Calculated properties

Compound	Space group	Method	Atomic volume [Å^3/atom]
Ba2SrTe2	P4/mbm	r2SCAN+rVV10	39.8
Ta-Fe-Pt compound TaFe₂Pt₉	P4/mmm, tetragonal	DFT (r2SCAN)	15.0
Sr₄Ni₃C₅ (strontium nickel carbide)	C2/m, monoclinic	DFT (r2SCAN)	17.7
YGaGe (yttrium gallium germanide)	P3m1, trigonal	DFT (r2SCAN)	21.0
Sr2Pt4In3Ga	P-4m2	DFT (r2SCAN)	22.7
SrCu₇F₁₂ (strontium copper fluoride)	Immm, orthorhombic	r2SCAN+U	12.0
V-Co-Ir compound V₆CoIr	Pm3̄, cubic	DFT (r2SCAN)	12.9
NaLiSnO3	C2/m	DFT (r2SCAN)	11.0
SnNS	P2₁/c, monoclinic	r2SCAN+rVV10	25.0
Sr-Cu-Zn compound SrCuZn₂	R3m, rhombohedral	DFT (r2SCAN)	21.6
BaSnNb₂O₈ (barium tin niobium oxide)	C2/m, monoclinic	DFT (r2SCAN)	17.3
Eu-Cu compound EuCu	Pm3̄m, cubic	DFT (r2SCAN)	23.4
Gd3CdAlS7	P63	DFT (r2SCAN)	21.7
Sr₂MgRhO₅ (strontium magnesium rhodium oxide)	Cmc2₁, orthorhombic	DFT (r2SCAN)	12.8
V-Co-Rh compound V₂CoRh₉	P4/mmm, tetragonal	DFT (r2SCAN)	13.4
RbPdHCl6	P-1	r2SCAN+rVV10	25.1
FrRa₂Zn₂F₉ (francium radium zinc fluoride)	R3m, rhombohedral	DFT (r2SCAN)	16.1
Ti4CuSnC2	P-6m2	DFT (r2SCAN)	13.9
Rb3ErSc2Se6	C2/m	r2SCAN+rVV10	27.9
FrGaGe	P-6m2	DFT (r2SCAN)	33.5
La-Co-Ga compound La₃Co₂Ga₉	Immm, orthorhombic	DFT (r2SCAN)	19.0
U₃Ni₂P₄ (uranium nickel phosphide)	C2/m, monoclinic	DFT (r2SCAN)	17.9
Sc3RuGa3Si2	P-62m	DFT (r2SCAN)	16.9
V-Ru-Pt compound V₂RuPt	C2/m, monoclinic	DFT (r2SCAN)	13.7